Relaxed structures from a DFT study of these cases:
- an O vacancy with added 2 H near the interface of Al2O3 on Ga-terminated GaAs(001)
- an O vacancy near the interface of Al2O3 on Ga-terminated GaAs(001)

They can include metastable forms and reference structures, such as a clean host or a free molecule. Learned potentials proposed many of the starting structures, and made any amorphous part.

A periodic cell (Al56As48Ga56H4O94, charge +4), relaxed in HSE06:
258
Lattice="11.3358 0 0 0 11.3358 0 -0.0466 0.1965 31.2178" pbc="T T T"
Ga 8.704 8.707 0.185
Ga 2.665 8.828 0.248
Ga 8.233 2.773 0.301
Ga 0.181 11.276 0.31
Ga 5.781 5.443 0.366
Ga 5.345 0.495 0.492
Ga 3.014 3.042 0.886
As 9.854 4.348 1.417
As 7.053 7.294 1.437
As 1.315 7.189 1.485
As 4.135 10.127 1.708
As 9.933 10.105 1.736
As 1.392 1.506 1.783
As 7.008 1.508 1.898
As 4.438 4.474 2.093
Ga 8.473 5.82 2.905
Ga 11.267 3.038 2.995
Ga 0.009 8.594 3.045
Ga 5.642 8.669 2.977
Ga 2.731 5.916 3.069
Ga 8.501 0.098 3.195
Ga 2.798 0.156 3.222
Ga 5.777 2.992 3.406
As 9.867 7.21 4.433
As 9.883 1.643 4.491
As 1.35 4.43 4.458
As 4.196 7.327 4.458
As 7.022 10.03 4.511
As 1.351 10.054 4.535
As 4.214 1.577 4.625
As 7.185 4.525 4.59
Ga 11.286 0.198 5.889
Ga 2.763 3.047 5.927
Ga 11.282 5.839 5.885
Ga 5.615 5.904 5.876
Ga 8.465 8.63 5.885
Ga 2.816 8.71 5.932
Ga 5.651 0.148 5.961
Ga 8.529 3.045 5.968
As 1.345 1.62 7.339
As 7.055 1.628 7.336
As 4.197 4.49 7.307
As 1.372 7.279 7.303
As 7.017 7.286 7.347
As 9.852 10.118 7.292
As 9.905 4.456 7.389
As 4.21 10.117 7.383
Ga 2.784 0.231 8.735
Ga 8.465 0.205 8.726
Ga 5.61 3.066 8.7
Ga 2.788 5.898 8.727
Ga 8.431 5.865 8.735
Ga 11.29 8.717 8.679
Ga 11.292 3.027 8.779
Ga 5.628 8.712 8.772
As 4.178 1.689 10.142
As 9.862 7.315 10.109
As 1.351 10.136 10.135
As 9.85 1.614 10.203
As 1.363 4.496 10.154
As 6.998 4.472 10.178
As 4.175 7.325 10.197
As 7.052 10.15 10.176
Ga 5.61 0.272 11.497
Ga 11.259 5.916 11.514
Ga 8.486 8.715 11.536
Ga 11.301 0.194 11.566
Ga 2.76 3.103 11.553
Ga 8.411 3.054 11.571
Ga 5.594 5.912 11.581
Ga 2.741 8.758 11.579
As 4.167 10.25 12.936
As 1.338 1.678 12.968
As 6.967 1.652 13.006
As 9.861 4.512 12.954
As 4.1 4.565 13.015
As 1.27 7.339 13.018
As 7.072 7.334 12.986
As 9.932 10.054 13.026
Ga 8.498 0.194 14.247
Ga 5.601 8.813 14.235
Ga 5.519 3.142 14.338
Ga 11.243 3.087 14.345
Ga 2.785 0.34 14.37
Ga 8.469 5.885 14.388
Ga 2.664 5.994 14.436
Ga 11.296 8.685 14.576
As 9.745 1.663 15.704
As 6.955 4.533 15.73
As 4.167 7.51 15.713
As 7.032 10.23 15.733
As 4.083 1.866 15.871
As 1.24 4.491 15.893
As 1.456 10.243 15.869
As 9.826 7.118 16.185
Ga 7.784 8.251 16.883
Ga 0.05 0.508 17.013
Ga 5.743 0.563 16.983
Ga 5.502 5.979 17.003
Ga 8.1 2.876 17.06
Ga 3.381 9.381 17.108
Ga 2.496 3.056 17.413
Ga 10.771 5.013 17.459
O 1.294 1.724 17.913
O 6.796 1.813 18.02
H 4.696 5.154 18.041
O 6.524 7.381 17.972
O 4.702 10.578 17.97
O 9.337 3.865 18.076
H 10.074 8.099 18.544
O 10.762 11.305 18.656
H 2.98 7.63 18.791
O 3.078 8.585 18.801
O 2.911 3.863 19.105
O 0.095 4.609 19.174
O 9.98 8.52 19.412
Al 0.979 1.008 19.489
O 1.597 10.686 19.502
Al 5.215 10.494 19.628
Al 9.935 3.484 19.719
Al 6.181 7.379 19.721
Al 11.24 9.98 19.777
Al 6.743 1.996 19.857
O 6.341 3.853 20.027
O 6.578 0.162 20.15
O 8.543 2.146 20.239
Al 4.452 3.817 20.194
Al 1.581 4.637 20.207
O 11.04 2.11 20.279
O 4.995 6.246 20.326
O 7.712 6.687 20.32
O 6.096 9.067 20.281
Al 2.574 9.459 20.349
O 4.768 2.073 20.541
O 1.854 6.368 20.57
Al 9.126 7.63 20.752
O 0.919 8.839 20.767
O 3.899 10.71 20.779
O 2.008 1.502 20.939
O 9.182 4.618 20.91
Al 7.426 4.988 20.872
Al 9.712 1.126 21.145
O 10.464 10.81 21.142
Al 3.527 6.483 21.271
Al 7.211 10.269 21.295
O 3.294 4.545 21.423
O 3.587 8.299 21.357
Al 3.656 1.034 21.469
Al 0.766 7.338 21.549
O 8.509 9.01 21.648
O 0.466 4.185 21.695
O 10.375 6.866 21.765
Al 0.844 2.416 21.952
O 8.401 0.191 22.149
Al 10.229 4.904 22.378
O 6.859 5.057 22.536
Al 4.871 8.967 22.453
Al 9.574 10.138 22.552
O 10.702 1.619 22.689
O 6.262 10.11 22.792
O 6.042 7.665 22.994
O 2.155 2.791 23.139
O 3.571 6.408 23.11
O 4.04 0.654 23.201
O 1.143 7.516 23.246
O 6.677 1.991 23.279
O 9.104 3.679 23.329
Al 3.017 4.41 23.304
Al 5.472 5.978 23.426
Al 7.324 3.662 23.562
O 10.794 9.505 23.644
O 4.727 4.283 23.714
Al 7.633 0.423 23.78
O 3.711 9.226 23.775
O 10.755 5.644 23.946
Al 10.795 7.444 24.018
Al 7.192 8.715 23.985
Al 9.913 2.323 24.097
Al 2.694 7.728 24.11
Al 5.27 1.412 24.242
O 8.411 10.098 24.164
O 1.577 0.571 24.354
Al 3.093 10.817 24.452
O 8.908 7.741 24.572
Al 0.49 10.587 24.666
Al 1.602 2.569 24.809
O 2.011 4.489 24.85
O 8.786 1.273 24.88
O 11.201 2.973 25.051
O 5.438 6.195 25.148
O 6.484 0.342 25.162
O 6.966 4.126 25.18
O 1.802 9.56 25.191
Al 11.068 4.73 25.439
Al 9.565 9.32 25.429
O 4.757 2.515 25.472
Al 5.188 4.321 25.502
O 6.276 8.895 25.565
O 11.057 7.939 25.744
O 2.388 7.083 25.763
O 4.095 11.38 25.816
O 10.604 10.734 25.886
O 9.527 5.122 26.298
Al 6.018 7.281 26.365
Al 5.722 10.444 26.364
Al 7.84 1.102 26.493
O 2.096 2.203 26.486
Al 2.338 5.392 26.515
Al 9.137 7.056 26.531
Al 1.35 8.36 26.453
Al 3.787 1.673 26.623
Al 7.766 4.557 26.747
O 3.928 4.657 26.664
O 7.503 6.479 26.798
O 0.611 5.122 26.913
O 8.013 2.734 27.041
O 8.932 8.875 27.013
O 4.776 7.22 27.603
Al 10.557 11.028 27.63
O 6.736 11.431 27.583
O 6.15 4.532 27.715
O 4.845 9.815 27.804
O 9.104 0.635 27.855
Al 0.896 2.241 27.877
O 2.158 8.974 27.894
O 0.724 0.5 28.075
O 10.711 3.089 28.083
Al 10.442 5.133 28.145
O 9.978 6.883 28.082
O 4.445 1.625 28.217
Al 4.538 5.509 28.177
O 2.728 5.635 28.439
Al 3.831 8.477 28.434
Al 9.051 2.616 28.473
O 11.069 9.613 28.501
O 8.627 4.49 28.688
Al 9.685 8.516 28.807
Al 4.862 11.254 28.8
Al 1.48 10.334 28.972
O 1.973 2.889 29.11
Al 7.738 11.426 29.243
Al 6.926 4.774 29.279
O 3.073 11.303 29.308
Al 3.228 1.732 29.542
Al 1.782 4.708 29.591
O 0.102 5.291 29.658
O 5.446 5.724 29.745
O 8.472 9.804 29.687
O 8.303 1.842 29.908
O 3.671 8.467 30.12
O 6.067 11.407 30.079
H 10.809 0.909 30.341
O 9.831 7.735 30.512
O 1.237 10.14 30.733
O 7.019 4.29 30.947
O 4.064 2.017 31.032
O 2.342 4.632 31.169
Ga 10.899 6.29 31.182

A periodic cell (Al56As48Ga56H4O94, charge +3, net moment 1 μB), relaxed in HSE06:
258
Lattice="11.3358 0 0 0 11.3358 0 -0.0466 0.1965 31.2178" pbc="T T T"
Ga 8.711 8.706 0.183
Ga 2.67 8.829 0.245
Ga 8.238 2.775 0.303
Ga 0.187 11.279 0.308
Ga 5.786 5.45 0.369
Ga 5.349 0.496 0.489
Ga 3.02 3.041 0.881
As 9.861 4.349 1.416
As 7.062 7.296 1.441
As 1.321 7.19 1.483
As 4.141 10.126 1.705
As 9.94 10.106 1.734
As 1.4 1.506 1.784
As 7.012 1.508 1.896
As 4.442 4.474 2.09
Ga 8.482 5.821 2.912
Ga 11.275 3.039 3
Ga 0.016 8.595 3.048
Ga 5.65 8.672 2.982
Ga 2.738 5.918 3.072
Ga 8.507 0.1 3.196
Ga 2.806 0.157 3.225
Ga 5.783 2.994 3.408
As 9.877 7.211 4.436
As 9.889 1.644 4.492
As 1.358 4.432 4.461
As 4.203 7.329 4.459
As 7.029 10.034 4.513
As 1.359 10.054 4.537
As 4.222 1.579 4.626
As 7.192 4.525 4.592
Ga 11.293 0.199 5.897
Ga 2.771 3.049 5.936
Ga 11.292 5.84 5.897
Ga 5.623 5.907 5.884
Ga 8.474 8.634 5.892
Ga 2.825 8.712 5.941
Ga 5.658 0.152 5.971
Ga 8.537 3.046 5.976
As 1.353 1.622 7.34
As 7.064 1.631 7.343
As 4.206 4.493 7.311
As 1.382 7.28 7.31
As 7.027 7.291 7.348
As 9.859 10.119 7.297
As 9.914 4.457 7.394
As 4.219 10.119 7.388
Ga 2.788 0.233 8.746
Ga 8.472 0.206 8.741
Ga 5.622 3.074 8.714
Ga 2.801 5.903 8.743
Ga 8.44 5.872 8.744
Ga 11.298 8.719 8.692
Ga 11.301 3.025 8.792
Ga 5.64 8.717 8.786
As 4.187 1.692 10.143
As 9.869 7.319 10.116
As 1.357 10.137 10.141
As 9.86 1.611 10.211
As 1.37 4.497 10.158
As 7.01 4.484 10.181
As 4.193 7.329 10.206
As 7.063 10.151 10.189
Ga 5.614 0.277 11.511
Ga 11.262 5.913 11.528
Ga 11.298 0.18 11.59
Ga 2.773 3.109 11.562
Ga 8.423 3.063 11.577
Ga 5.622 5.93 11.607
Ga 8.498 8.715 11.563
Ga 2.753 8.762 11.59
As 4.173 10.251 12.943
As 1.344 1.68 12.961
As 6.979 1.666 12.995
As 9.862 4.516 12.966
As 4.117 4.572 13.014
As 1.28 7.343 13.007
As 7.093 7.345 13.021
As 9.943 10.045 13.058
Ga 8.474 0.187 14.26
Ga 11.256 3.089 14.346
Ga 5.537 3.151 14.347
Ga 5.649 8.868 14.279
Ga 2.791 0.349 14.371
Ga 2.667 5.994 14.434
Ga 8.516 5.915 14.451
Ga 11.299 8.631 14.619
As 9.747 1.668 15.692
As 6.948 4.555 15.749
As 4.17 7.512 15.699
As 7.063 10.259 15.79
As 4.085 1.877 15.873
As 1.268 4.479 15.892
As 1.461 10.245 15.862
As 9.873 7.12 16.239
Ga 7.541 7.994 16.633
Ga 0.052 0.514 16.998
Ga 5.758 0.579 16.957
Ga 5.445 5.965 17.042
Ga 8.104 2.888 17.052
Ga 3.391 9.385 17.094
Ga 2.506 3.051 17.405
Ga 10.793 5.043 17.443
O 1.297 1.725 17.912
O 6.798 1.831 18.025
H 4.622 5.098 18.038
O 4.696 10.586 17.972
O 9.348 3.868 18.067
O 6.39 7.343 18.054
H 9.883 8.232 18.49
O 10.769 11.318 18.653
H 2.951 7.631 18.764
O 3.068 8.584 18.79
O 2.905 3.85 19.114
O 0.098 4.6 19.172
O 9.976 8.53 19.413
Al 0.974 1.004 19.479
O 1.594 10.684 19.502
Al 5.209 10.49 19.622
Al 9.943 3.492 19.702
Al 6.747 1.999 19.846
Al 6.144 7.364 19.781
Al 11.229 9.977 19.761
O 6.344 3.85 20.039
O 6.576 0.153 20.148
O 8.543 2.144 20.241
Al 4.451 3.828 20.195
Al 1.575 4.625 20.202
O 11.042 2.113 20.284
O 7.701 6.694 20.348
Al 2.559 9.448 20.336
O 4.995 6.197 20.407
O 6.034 9.059 20.37
O 4.765 2.076 20.545
O 1.835 6.358 20.568
Al 9.119 7.642 20.742
O 0.902 8.839 20.762
O 3.901 10.693 20.799
O 2.004 1.493 20.939
O 9.183 4.615 20.909
Al 7.429 4.988 20.874
Al 9.713 1.129 21.138
O 10.459 10.811 21.135
Al 3.496 6.468 21.284
O 3.554 8.278 21.345
Al 7.208 10.281 21.306
O 3.262 4.531 21.428
Al 3.652 1.034 21.459
Al 0.752 7.338 21.539
O 0.46 4.182 21.703
O 8.497 9.015 21.657
O 10.361 6.876 21.775
Al 0.837 2.411 21.944
O 8.403 0.196 22.154
Al 10.226 4.902 22.373
Al 4.871 8.992 22.379
O 6.869 5.062 22.545
Al 9.576 10.142 22.544
O 10.703 1.611 22.693
O 6.268 10.133 22.813
O 6.027 7.682 22.974
O 2.144 2.784 23.141
O 3.556 6.403 23.117
O 4.04 0.664 23.197
O 1.136 7.517 23.236
O 6.682 1.995 23.278
O 9.107 3.675 23.334
Al 3.003 4.404 23.297
Al 5.465 5.989 23.396
Al 7.329 3.665 23.561
O 10.789 9.508 23.642
O 4.721 4.284 23.694
O 3.717 9.239 23.731
Al 7.629 0.418 23.78
O 10.756 5.637 23.945
Al 10.79 7.437 24.007
Al 7.166 8.737 23.965
Al 9.913 2.316 24.097
Al 2.692 7.746 24.091
Al 5.273 1.423 24.228
O 8.408 10.097 24.171
O 1.583 0.565 24.359
Al 3.105 10.817 24.429
O 8.915 7.736 24.576
Al 0.497 10.579 24.658
Al 1.598 2.557 24.806
O 8.785 1.27 24.883
O 2.008 4.48 24.853
O 11.199 2.964 25.059
O 5.449 6.194 25.124
O 6.481 0.353 25.167
O 6.959 4.112 25.184
O 1.813 9.544 25.166
Al 11.073 4.724 25.435
Al 9.567 9.318 25.419
O 4.74 2.517 25.458
Al 5.179 4.324 25.471
O 6.27 8.898 25.559
O 2.398 7.081 25.748
O 11.065 7.935 25.737
O 4.091 11.37 25.812
O 10.616 10.727 25.884
O 9.529 5.114 26.298
Al 6.019 7.278 26.346
Al 1.357 8.353 26.436
Al 5.718 10.444 26.357
Al 7.838 1.103 26.49
O 2.096 2.198 26.485
Al 2.345 5.391 26.504
Al 9.138 7.055 26.517
Al 3.785 1.663 26.612
Al 7.761 4.554 26.745
O 3.941 4.667 26.652
O 7.503 6.476 26.789
O 0.615 5.125 26.911
O 8.013 2.733 27.046
O 8.937 8.877 27.009
O 4.78 7.219 27.591
Al 10.557 11.022 27.625
O 6.733 11.431 27.583
O 6.158 4.532 27.73
O 4.848 9.813 27.801
O 9.104 0.63 27.852
Al 0.897 2.237 27.873
O 2.158 8.974 27.88
O 0.724 0.496 28.072
O 10.714 3.087 28.082
Al 10.444 5.135 28.138
O 9.975 6.883 28.073
O 4.447 1.624 28.206
Al 4.551 5.509 28.172
O 2.74 5.628 28.434
Al 3.832 8.475 28.422
Al 9.054 2.619 28.475
O 11.07 9.613 28.505
O 8.635 4.491 28.695
Al 9.686 8.514 28.799
Al 4.87 11.256 28.792
Al 1.482 10.331 28.967
O 1.975 2.886 29.105
Al 7.742 11.425 29.239
Al 6.936 4.784 29.286
O 3.078 11.302 29.299
Al 3.233 1.73 29.534
Al 1.786 4.706 29.583
O 0.108 5.295 29.65
O 5.457 5.74 29.747
O 8.473 9.802 29.684
O 8.308 1.841 29.908
O 3.664 8.465 30.108
O 6.07 11.408 30.076
H 10.813 0.915 30.342
O 9.833 7.733 30.506
O 1.244 10.143 30.729
O 4.069 2.017 31.023
O 7.023 4.294 30.951
O 2.344 4.628 31.162
Ga 10.905 6.289 31.178

A periodic cell (Al56As48Ga56H4O94, charge +2), relaxed in HSE06:
258
Lattice="11.3358 0 0 0 11.3358 0 -0.0466 0.1965 31.2178" pbc="T T T"
O 1.8 4.137 0.224
Ga 8.647 8.699 0.167
Ga 2.555 8.815 0.238
Ga 8.153 2.739 0.26
Ga 5.778 5.472 0.349
Ga 0.11 11.238 0.332
Ga 5.251 0.464 0.491
Ga 2.86 2.91 0.982
As 9.81 4.271 1.386
As 1.257 7.127 1.475
As 7.06 7.239 1.483
As 4.099 10.033 1.704
As 9.89 10.025 1.758
As 1.338 1.323 1.906
As 6.968 1.43 1.871
As 4.376 4.408 1.995
Ga 8.454 5.705 2.917
Ga 11.21 2.931 2.993
Ga 2.683 5.808 3.043
Ga 5.603 8.569 2.996
Ga 11.294 8.492 3.059
Ga 8.441 11.341 3.202
Ga 5.709 2.915 3.348
Ga 2.78 11.32 3.291
As 9.854 7.068 4.449
As 9.855 1.507 4.508
As 1.331 4.293 4.451
As 4.171 7.177 4.46
As 7.001 9.902 4.531
As 4.211 1.451 4.621
As 7.15 4.382 4.576
As 1.333 9.876 4.579
Ga 2.74 2.885 5.935
Ga 5.595 5.741 5.887
Ga 11.268 5.678 5.901
Ga 8.447 8.471 5.904
Ga 11.266 11.37 5.907
Ga 8.487 2.889 5.973
Ga 2.795 8.518 5.966
Ga 5.631 11.343 5.982
As 4.206 4.291 7.32
As 1.37 7.073 7.337
As 9.869 9.915 7.314
As 1.355 1.42 7.355
As 7.063 1.445 7.359
As 9.899 4.268 7.39
As 7.022 7.092 7.361
As 4.21 9.923 7.386
Ga 5.611 2.851 8.739
Ga 2.796 5.68 8.749
Ga 11.292 8.494 8.734
Ga 8.483 11.336 8.737
Ga 11.284 2.817 8.784
Ga 8.431 5.652 8.768
Ga 5.632 8.512 8.787
Ga 2.778 11.329 8.77
As 1.399 4.233 10.149
As 4.234 1.394 10.161
As 9.876 1.378 10.216
As 7.02 4.233 10.215
As 4.197 7.097 10.2
As 9.879 7.062 10.159
As 1.372 9.882 10.197
As 7.096 9.92 10.169
Ga 2.792 2.795 11.53
Ga 11.298 5.62 11.539
Ga 8.42 2.769 11.614
Ga 5.606 5.684 11.604
Ga 2.787 8.484 11.648
Ga 8.494 8.484 11.571
Ga 5.686 11.325 11.562
Ga 11.3 11.28 11.618
As 1.426 1.37 12.982
As 4.157 4.218 12.957
As 9.915 4.171 12.959
As 1.334 7.002 13.035
As 7.053 7.125 13.003
As 4.289 9.93 12.999
As 7.029 1.35 13.108
As 9.914 9.825 13.071
Ga 8.534 5.673 14.265
Ga 2.968 0.092 14.388
Ga 11.281 2.694 14.374
Ga 5.554 2.868 14.395
Ga 2.673 5.496 14.408
Ga 0.031 8.443 14.516
Ga 5.627 8.509 14.473
Ga 8.456 11.173 14.476
As 7.114 4.275 15.63
As 4.22 6.858 15.69
As 1.736 9.83 15.724
As 9.982 1.179 15.844
As 1.239 4.07 15.914
As 9.821 6.973 15.909
As 4.145 1.62 15.986
As 7.026 9.898 16.07
Ga 8.473 2.751 16.881
Ga 5.729 5.605 17.109
Ga 0.379 11.232 17.085
Ga 5.851 0.427 17.231
Ga 10.84 5.165 17.219
Ga 3.116 8.327 17.187
Ga 8.066 7.984 17.292
Ga 2.358 2.645 17.589
O 7.144 1.823 17.926
O 9.519 3.919 17.938
O 6.617 7.038 18.001
H 1.691 7.833 17.984
H 4.986 4.568 18.071
O 1.333 1.14 18.236
O 4.37 8.538 18.537
O 0.177 10.09 18.558
O 4.737 11.358 18.686
H 9.854 8.798 18.788
O 9.167 8.116 18.904
O 2.727 3.883 18.989
O 0.02 5.243 19.005
Al 1.205 8.74 19.384
Al 7.379 2.341 19.611
Al 5.782 7.688 19.562
Al 10.094 3.947 19.65
O 2.359 10.03 19.713
Al 1.123 11.375 19.684
Al 4.179 9.841 19.768
O 6.477 3.831 20.016
Al 4.275 4.182 19.995
Al 5.104 0.897 20.127
O 9.076 2.405 20.074
Al 1.344 4.687 20.106
O 4.796 6.036 20.128
O 6.197 9.462 20.173
O 1.845 7.156 20.321
O 6.808 0.841 20.363
O 0.298 3.173 20.36
O 7.266 6.952 20.474
O 4.298 2.37 20.703
Al 8.791 7.773 20.662
O 11.282 8.669 20.68
O 10.826 11.406 20.682
O 9.054 4.942 20.794
Al 7.245 5.224 20.823
Al 3.438 6.791 21.04
O 1.828 0.97 21.092
O 4.193 8.422 21.055
Al 9.675 1.271 21.249
O 2.899 4.854 21.212
O 8.716 9.437 21.191
Al 7.289 10.55 21.166
O 4.299 11.103 21.21
Al 0.464 7.147 21.512
O 0.325 5.363 21.611
Al 10.378 9.932 21.579
Al 0.857 2.269 21.732
Al 3.37 1.28 21.868
O 8.51 0.378 22.139
O 9.844 7.143 22.051
Al 9.974 5.283 22.376
Al 5.004 9.317 22.376
O 6.711 5.234 22.51
O 10.679 1.941 22.562
O 2.135 2.856 22.823
O 6.453 10.365 22.802
O 3.48 6.674 22.894
Al 2.885 4.615 23.027
O 0.965 7.713 23.11
O 6.04 7.92 23.067
O 6.621 2.16 23.256
O 8.971 3.893 23.258
Al 5.353 6.238 23.335
O 10.754 9.837 23.291
O 3.956 0.902 23.475
Al 7.186 3.834 23.511
O 4.546 4.486 23.577
O 3.641 9.45 23.57
Al 7.649 0.389 23.724
Al 10.579 7.625 23.892
Al 2.557 7.982 23.872
Al 9.796 2.511 23.988
O 10.596 5.828 24.008
Al 7.164 8.874 24.12
O 1.461 0.761 24.269
Al 5.318 1.637 24.303
O 8.256 10.225 24.519
Al 0.351 10.738 24.483
Al 3.034 10.962 24.47
Al 1.52 2.655 24.641
O 1.97 4.534 24.574
O 8.765 7.848 24.673
O 8.735 1.429 24.807
O 11.123 3.131 24.926
O 1.733 9.737 25.023
O 6.767 4.268 25.142
O 5.252 6.345 25.075
O 6.416 0.516 25.189
Al 4.96 4.51 25.388
Al 10.84 4.839 25.412
O 4.632 2.702 25.49
O 2.278 7.241 25.523
Al 9.462 9.438 25.53
O 10.983 8.228 25.582
O 6.106 8.998 25.619
O 10.589 10.824 25.841
O 3.977 11.451 25.921
Al 2.204 5.514 26.076
O 9.353 5.177 26.314
Al 5.825 7.376 26.347
Al 1.284 8.53 26.273
Al 7.784 1.172 26.412
O 1.999 2.355 26.381
Al 5.637 10.564 26.385
Al 8.926 7.129 26.531
Al 3.681 1.784 26.608
O 3.729 4.902 26.626
Al 7.567 4.604 26.717
O 0.576 5.27 26.748
O 7.304 6.539 26.799
O 7.897 2.81 27.002
O 8.837 8.933 27.095
O 6.688 0.175 27.587
O 4.6 7.273 27.59
Al 10.527 11.134 27.574
O 9.064 0.728 27.779
Al 0.835 2.336 27.796
O 6.008 4.557 27.774
O 2.065 9.065 27.769
O 4.792 9.878 27.832
O 0.685 0.592 28.035
O 10.641 3.192 27.979
O 9.915 6.945 28.003
Al 10.36 5.199 28.111
O 4.32 1.694 28.217
Al 4.462 5.576 28.258
Al 8.977 2.675 28.406
Al 3.72 8.567 28.394
O 10.987 9.723 28.492
O 8.568 4.537 28.704
Al 9.632 8.58 28.782
Al 4.771 11.327 28.793
Al 1.4 10.38 28.941
O 2.91 5.486 28.987
O 1.851 2.879 29.118
Al 7.662 11.471 29.215
Al 6.89 4.843 29.284
O 2.987 11.323 29.305
Al 3.11 1.748 29.545
O 0.048 5.345 29.596
O 5.591 5.974 29.749
O 8.409 9.861 29.711
Al 1.687 4.626 29.775
O 8.259 1.864 29.854
O 3.51 8.519 30.066
O 5.983 11.458 30.066
H 10.739 0.938 30.411
O 9.769 7.741 30.469
O 1.152 10.132 30.708
O 6.901 4.224 30.918
O 3.936 1.976 31.054
Ga 10.831 6.27 31.153
